Computed values

formula & symmetry & system & functional & result \\
\hline
Pd3B & Pnma & (021) surface & RPBE & work function Φ 4.58 eV \\
Pt7Ag & Fm-3m & (331) surface & r2SCAN meta-GGA & E_surf 1.83 J/m2 \\